Simulation summary

Within RPBE//rev-vdW-DF2, the reaction Ru(acac)3* → Ru(CH3C(O)CHC(CH2)O)(acac)2* + H* on Ru(0001) precovered with 1.3 acac per nm² (1.59 nm² cell, acac: acetylacetonate) is found to have an E_TS(covered) − E_TS(clean), both relative to the gas phase of 1.13 eV.